First-principles data

| Compound | Case | Functional | Remark | Apparent activation energy relative to the separated reactants [eV] | Activation barrier from the adsorbed state [eV] | Increase in TS energy caused by the inhibitor, relative to the uninhibited surface, each at its best site [eV] |
|---|---|---|---|---|---|---|
| amorphous MoO₃ with 4.1 OH/nm² (model of the native oxide on Mo) | reaction O-H* + MoO2Cl2 → O-MoO2Cl* + HCl at a full inhibitor layer of aniline (bound by aniline + OH* → C6H6N* + H2O; 2.7 per nm²), lateral cell area: 1.46 nm² | r2SCAN+rVV10 | not checked against measurements; from a constrained structure, not a true saddle; one patch of a glass that a learned potential made | -0.02 | 0.87 | -0.05 |